Calculated properties

## diamond cubic elemental silicon (space group Fd3̄m), Cd(Si), total magnetic moment 2 μB for q = 0 and 1 μB for q = -1
DD-r2SCAN + one-dimensional multiphonon theory with HSE06 coupling results
remark: the spin is unsure; the carrier changes its orbital on the way; from an extrapolated curve; other routes probably dominate; such values missed their lab check badly, and real capture can be far faster
hole capture cross section by direct multiphonon emission at 300 K for the defect in charge state -1: 1e-18 cm²

## 4H-SiC (space group P63mc), vanadium (V, which isn't a vacancy) on Si's site next to a vacancy of C, on the hexagonal site of C and the hexagonal site of Si, net spin 2 μB at charge +1 and 1 μB at charge 0
DD-r2SCAN + one-dimensional multiphonon theory with HSE06 coupling results
remark: the spin is unsure; the carrier changes its orbital on the way; such values missed their lab check badly, and real capture can be far faster
hole capture cross section by direct multiphonon emission at 300 K for the defect in charge state 0: 5e-20 cm²

## wurtzite GaN (space group P63mc), Ge on Ga's site next to interstitial N, net spin 2 μB at charge +2 and 1 μB at charge +1
HISS + one-dimensional multiphonon theory with HSE06 coupling results
remark: the pair isn't bound at some charges; from an extrapolated curve; other routes probably dominate; such values missed their lab check badly, and real capture can be far faster
direct NMP electron capture cross section, 300 K, charge state +2: 5.1e-21 cm²

## monoclinic zirconium oxide, Pt(Zr), total magnetic moment 0 μB for q = 0 and 1 μB for q = -1
r2SCAN + one-dimensional multiphonon theory with HSE06 coupling results
remark: one charge is never the lowest (negative U); the host also self-traps holes; other routes probably dominate; depends on where the coupling is taken; such values missed their lab check badly, and real capture can be far faster
hole capture cross section by direct multiphonon emission at 300 K for the defect in charge state -1: 6.6e-19 cm²

## monoclinic hafnium dioxide (space group P2₁/c), Niᵢ, total magnetic moment 1 μB for q = -1 and 0 μB for q = -2
HISS + one-dimensional multiphonon theory with HSE06 coupling results
remark: one charge is never the lowest (negative U); a lower electronic state was found; one vibration describes it poorly; such values missed their lab check badly, and real capture can be far faster
direct NMP electron capture cross section, 300 K, charge state -1: 7.5e-21 cm²